gaseous HfCl3(OtBu)⁻, doublet, anion of: (tert-butoxo)trichlorohafnium / ωB97X-D3(BJ) / center-to-ligand Hf-Cl separation: 2.448 Å / R_Hf–O: 1.939 Å / smallest Cl–Hf–Cl bond angle: 93 degrees / max. bond angle Cl-Hf-Cl: 149 degrees / minimum bond angle θ(Cl–Hf–O): 95 degrees / largest Cl–Hf–O bond angle: 146 degrees
(5 5 7) cubic metallic silver surface (Fm-3m, cubic), non-reconstructed, misoriented from the (111) plane / RPBE on rescaled PBEsol geometries (remark: not checked against measurements) / work function φ: 4.11 eV; vs experiment: Ag (Fm-3m): work function = 4.3 eV (bulk)
gaseous [V(NH2)4]2 / PBE0-D3(BJ) (remark: a ground state's spin is unsure) / dipole moment μ: 0.04 D / highest occupied molecular orbital eigenvalue, ε_HOMO: -6.11 eV / theoretical E_gap (HOMO-LUMO): 4.72 eV / zero point energy: 547.9 kJ/mol / standard molar entropy S°_m(298 K): 531 J/(mol K) / wavenumber of the strongest IR-active mode in the harmonic approximation: 755 1/cm
anatase TiO2 with 1 La for Ti and 1 interstitial H in 16 formula units, lowest arrangement found, stress-free / r2SCAN+rVV10 (remark: this method missed its lab check; the rutile cell is partly reconstructed; the rutile cell can't hold a distortion that may lower it; these methods wrongly put other TiO2 phases below rutile) / ΔE_tot w.r.t. the rutile-type phase: -2.4 meV per formula unit
gaseous Ge(SiH3), name: (silyl)germanium / ωB97X-D3(BJ) / ZPE: 0.648 eV / lowest vibrational frequency in the harmonic approximation: 294 1/cm / ω_max (harmonic): 2218 1/cm
second transition state in the aqueous cleavage of the Ge-Ge bond of Ge(SiH3)2(OH)-GeH3 (a cluster model of SiGe) by F⁻, 3 further explicit waters, etchant at 1 mol/L, direct path with no adduct; at this point: H transfer / ωB97M-V/SMD//B3LYP-D4 / partial charge on the central Ge from IAO population analysis: 0.87 e / IAO partial charge of the leaving germanium atom: -0.08 e
cubic elemental silicon (Fd-3m, cubic), interstitial Fe at the full screw dislocation core, Burgers vector 1/2⟨110⟩, line along ⟨110⟩, core structure: glide set, reconstructed with a double period, one defect per 15.4 Å of line / r2SCAN meta-GGA (remark: this method missed its lab check) / defect–dislocation binding energy at EF = EV + 0.21 eV, positive for attraction: 0.54 eV / defect–dislocation binding energy at EF = EV + 0.57 eV, positive for attraction: 0.54 eV
clean, distorted cubic TaN(100) surface, surface Ta atom (bonded to 3 N, and to N of the adsorbate; level with the adsorbate-free surface's top heavy atom) beside reacted NF3 (split into N (on Ta) and 3 × F (on Ta)), surface coverage 0.65 nm⁻² / r2SCAN on r2SCAN+rVV10 geometries (remark: the thin slab distorts; the surface is metastable, as it has a lower form; other products may be lower) / Bader atomic charge q(Ta) in the electronic ground state: 2.06 e / final-state Bader charge of Ta, including the core-hole charge: 1.60 e
Al(N(CH3)2)2Br* → Al(N(CH3)2)2* + Br* on the Al/Sc-terminated Al3Sc(111) surface / rev-vdW-DF2 / r(Al···Br) of the scissile bond in the transition structure: 2.93 Å / ν_imag of the transition state (magnitude, slab frozen): 40 1/cm / net Bader charge of the adsorbate at the transition state: -0.67 e / ZPVE correction to the forward barrier height: -0.05 eV
a-InGaZnO (In:Ga:Zn = 3:1:1), O atom (neighbours In at 2.07 Å (which has 5 O), In at 2.18 Å (6 O), In at 2.25 Å (6 O)), undefected host, quenched structure no. 4 / r2SCAN meta-GGA (remark: not checked against measurements; a learned potential made the glass) / initial-state contribution to the O 1s binding energy shift from the average over O atoms in the defect-free film: -0.47 eV
reaction Ir(C2H4)2(Cp)* → Ir(cyclo[CCHCHCHCH])(C2H4)2* + H* on Si-terminated IrSi(011) (axes b < a < c) / harmonic transition-state theory on RPBE//rev-vdW-DF2 / log10 of the reverse rate coefficient in s⁻¹ per surface site at 300 °C, for unit coverages of the reacting species: -2.7 / log10 γ at 300 °C, γ = reaction probability per gas-surface collision: -16.1
m-hafnium(IV) oxide, substitutional F on the O site (F_O), charge 0, spin 1/2, on the O site with 3 Hf at a mean 2.08 Å, about C1 symmetry, nucleus: Hf with 7 O at 2.07 to 2.25 Å, 3.2 Å from the atom with the most spin / HSE06 hybrid DFT (remark: hardly checked against measurements for such a metal; the orbital term is left out, and may be large; the isotropic part lacks core polarization) / A_iso(¹⁷⁷Hf): -18.4 MHz / dipolar ¹⁷⁷Hf hyperfine coupling constant T (A∥ = a_iso + 2T): 5.67 MHz
Ti in place of one Ni atom 4.0 Å below the ferromagnetic Ni(111) surface / rev-vdW-DF2 (remark: this method missed its lab check on pure metals) / E_sub (Ti from Ti(s), Ni to FM Ni(s)): -1.56 eV
SiH3(NEt2) adsorbed on Ru(0001), with a full layer of H in fcc hollows, molecular adsorbate, areal density 0.99 nm⁻² / r2SCAN+rVV10 / d_min(Si_ads-Ru_surf): 2.38 Å / d_min(H_ads-Ru_surf): 1.66 Å / largest change in Si–H bond distance upon adsorption: 0.241 Å / largest change in Si–N bond distance upon adsorption: 0.039 Å / largest change in C–N bond distance upon adsorption: 0.016 Å
ZB indium monophosphide, pair made of the H interstitial and substitutional B on the In site (H_i–B_In), lowest-energy structure taken separately for each charge / HSE06 hybrid DFT / ε(−1/+1) − Ev: 1.03 eV / pressure coefficient of the (+1/-1) transition level relative to the valence band maximum: -29 meV/GPa / pressure derivative of the (+1/-1) level depth below the conduction-band minimum: 118 meV/GPa
reactant complex of the gas-phase reaction HfCpCl3 + Si(NH2)(OSiH3)3 → Hf(NH2)CpCl2 + SiCl(OSiH3)3, singlet; second reactant: a molecular model of an amino group on oxide; surface modeled: silicon oxynitride / PW6B95-D3(BJ)//ωB97X-D3(BJ) (remark: not checked against measurements) / 298 K enthalpy referenced to the isolated reactants: -106.8 kJ/mol